Simulation summary

With ωB97M-V/SMD//B3LYP-D4, we obtain for the second transition state in the aqueous cleavage of the Ge-O bond of Ge(OH)3-OGeH3 (a cluster model of GeO2) by H2O2 (keeping its O-O bond) (3 further explicit waters, etchant at 1 mol/L, associative path; at this point: H transfer) a Ge-O Wiberg bond order (bond to the leaving group) of 0.71, an intrinsic atomic orbital charge on the central Ge of 1.72 e and an intrinsic atomic orbital charge on the leaving O of -0.92 e.